Simulation summary

At the HSE06 level, niobium(II) sulfide (NbS) [P-3m1] shows a DOS near EF (about ±0.4 eV) of 0.497 states/eV per atom.